G0W0@ωB97X-D3(BJ)//ωB97X-D3(BJ) predicts that gaseous Si(CH2SiMe3)(OMe)3 (name: trimethoxy(trimethylsilylmethyl)silane) (remark: not checked against measurements) has an electron binding energy of occupied level 27, numbered downward from the highest with degenerate levels taken together of 31.6 eV.